DFT results

Calculations on Cs4RbCuO2Te (P4/mmm) with evGW0@r2SCAN yield a theoretical minimum direct energy gap of 1.972 eV.
Calculations on V₂SrO₆ (C2/m) (same cell size and shape as CaV₂O₆) with SCAN0 yield a theoretical minimum direct energy gap of 5.584 eV.